Simulation summary

According to PET-MAD-S 1.6 (machine-learned potential), Au2Cu3In (space group P-62m) (remark: without LO-TO splitting) has a highest optical phonon frequency at Γ of 205 cm⁻¹.
At the HSE level, OsFrF6 (space group R-3m, no. 166) (remark: without LO-TO splitting) shows a highest optical phonon frequency at Γ of 692 cm⁻¹.